Formula, Symmetry, Theory, N(EF) including spin-orbit coupling [per eV per atom]
Y6SbS4, Cmcm, r²SCAN, 0.57